When I4/mcm W2B(211)/Pm-3m Ti3AlN(100) is calculated with r2SCAN+rVV10, the work per unit area to separate the interface into two free surfaces is 4.22 J/m², the shortest interatomic distance across the interface is 2.22 angstrom and the contact potential is 0.735 eV.
We ran r2SCAN with HSE06 band edges on W on AlSb(110) (remark: this method failed a lab check: a barrier's change between two contacts on one III–V crystal; this method failed a lab check: a barrier's change between two nitrides or other such compounds on Si or Ge) and found that its n-SBH is 0.842 eV and its p-SBH is 0.729 eV.